Calculated properties

* (CH3)2NNH2* → CH3N(CH2)NH2* + H* on Mo(110) already carrying 10.7 × 10¹⁴ O adatoms/cm², in-plane cell area 1.12 nm²: optB88-vdW//rev-vdW-DF2 (remark: the same calculation in rev-vdW-DF2 missed its lab check on clean surfaces' barriers; the layer rearranges into a higher form than its reference, and a lower one may exist; the layer has a lower arrangement that the search missed; the barrier may be too high, as the path starts above the reactants' lowest state) Ea from the adsorbed reactant 1.67 eV
* H transfer to the surface (Si3H8* → SiH3SiHSiH3* + H*) on the Si-terminated NbSi2(10-12) slab with a preadsorbed Cl layer of 9.1 atoms nm⁻², in-plane cell area 1.53 nm²: rev-vdW-DF2 (remark: this method missed its lab check on clean surfaces' barriers; the surface itself rearranges; an adsorbed state may be short-lived; it may split as it lands; the layer has a lower arrangement that the search missed; the barrier may be too high, as the path starts above the reactants' lowest state; the layer rearranges into a higher form than its reference, and a lower one may exist; the search may have missed a lower arrangement of the layer; may include a further rebuilding of the surface) Ea from the adsorbed reactant 2.13 eV
* reaction Ru(dmpd)2* → Ru(CH3C(CH2)CHC(CH2)CH2)(dmpd)* + H* on Ru(10-15) precovered with 5.9 O per nm², 1.69 nm² cell, dmpd: 2,4-dimethylpentadienyl: rev-vdW-DF2 (remark: this method missed its lab check on clean surfaces' barriers; the layer rearranges into a higher form than its reference, and a lower one may exist; the search may have missed a lower arrangement of the layer) Ea from the adsorbed reactant 0.50 eV, transition-state energy relative to the gas-phase reactant -2.25 eV
* decomposition of adsorbed SiH2N(CH3)2 to adsorbed N(CH3)2 and adsorbed SiH2 on Co/Si-terminated CoSi2(110): optB88-vdW//rev-vdW-DF2 (remark: the same calculation in rev-vdW-DF2 missed its lab check; the saddle has no imaginary mode on a rigid slab; the barrier may be too low, as DFT didn't follow the whole path) Ea from the adsorbed reactant 0.68 eV